Calculated properties

cubic BaB6 (Pm-3m, no. 221) by DFT-r2SCAN → bulk modulus 150 GPa
orthorhombic MnV2N3 (Amm2, no. 38) by DFT-PBEsol → bulk modulus 289 GPa
triclinic Gd3CuO6 (P-1, no. 2) by r²SCAN+U → bulk modulus 137 GPa
MnRhB (Amm2) by DFT-r2SCAN → bulk modulus 203 GPa
orthorhombic Cs2BaTe2 (Ibam, no. 72) by r²SCAN+rVV10 → bulk modulus 11 GPa
monoclinic Rb6Co2O7 (P2_1/c, no. 14) by DFT-r2SCAN → bulk modulus 36 GPa
hexagonal Zr3Co3GaGe2 (P-62m, no. 189) by DFT-r2SCAN → bulk modulus 147 GPa
orthorhombic CaFeO(AsO4) (P2_12_12_1, no. 19) by r²SCAN+U → bulk modulus 79 GPa